Simulation summary

Q: What does r2SCAN+rVV10 give for GeSeSn₄Te₄ in No. 160?
A: The magnetization M is 0.00 μB/atom.

Q: What does rev-vdW-DF2 give for Al₃AuNb₂ in No. 123?
A: The magnetization M is 0.00 μB/atom.

Q: What does r2SCAN give for LuSbZr in No. 139 (remark: the magnetic order is undecided)?
A: The magnetization M is 0.04 μB/atom.

Task: estimate the r2SCAN result for Co₂PbZr₂ in No. 127.
Answer: magnetization M 0.00 μB/atom

Task: estimate the r2SCAN+rVV10 result for Pd₂Y₃ in No. 148.
Answer: magnetization M 0.00 μB/atom

Task: estimate the r2SCAN result for Sc3P2Te in Immm.
Answer: magnetization M 0.00 μB/atom

Q: What does PBE0 give for F₇PbTa in No. 11?
A: The magnetization M is 0.00 μB/atom.

Q: What does r2SCANh give for MgInGaO4 in R3m?
A: The magnetization M is 0.00 μB/atom.

Task: estimate the PBEsol result for O₆RbW₂ in No. 227.
Answer: magnetization M 0.11 μB/atom

Q: What does r2SCAN give for Ca₆Se₈Zr in No. 225?
A: The magnetization M is 0.00 μB/atom.

Task: estimate the r2SCAN result for Mg₃NZr₃ in No. 227 (remark: the magnetic order is undecided).
Answer: magnetization M 0.14 μB/atom

Q: What does r2SCAN give for Ga₄Ni₄Y₃ in No. 71 (remark: the magnetic order is undecided)?
A: The magnetization M is 0.04 μB/atom.

Task: estimate the r2SCAN result for O₃RaSr₂ in No. 164.
Answer: magnetization M 0.00 μB/atom

Task: estimate the r2SCAN result for CrLaOTe₂ in No. 62.
Answer: magnetization M 0.00 μB/atom

Q: What does r2SCAN give for MoN₂Zn in No. 194?
A: The magnetization M is 0.00 μB/atom.

Q: What does HSE06+D3 give for Al₂SbSe₄ in No. 126?
A: The magnetization M is 0.00 μB/atom.